Simulation summary

HfHgS2 (R-3m) / DFT-PBEsol / heat of formation -1.17 eV per atom
Ni3CuAl6 (P3m1) / DFT (LDA) (remark: doubtful: it includes the strain energy of another functional's geometry) / heat of formation -0.56 eV per atom
magnesium cadmium mercury sulfide (MgCdHg2S4) (P4mm) / PET-MAD-S 1.6 (machine-learned potential) / heat of formation -0.63 eV per atom
intermetallic Sc2Ni3Cu3 (R32) / TPSS (remark: doubtful: it includes the strain energy of another functional's geometry) / heat of formation -0.26 eV per atom
Zr2NiAu (Pmc21) / mBEEF (remark: doubtful: it includes the strain energy of another functional's geometry) / heat of formation -0.59 eV per atom
SiCoGe (Pnma) / DFT-r2SCAN / heat of formation 0.02 eV per atom
calcium lead oxide (CaPb2O5) (P-1) / DFT-PBEsol / heat of formation -1.49 eV per atom
intermetallic Co4CuAl3 (P4mm) / DFT-PBEsol / heat of formation -0.18 eV per atom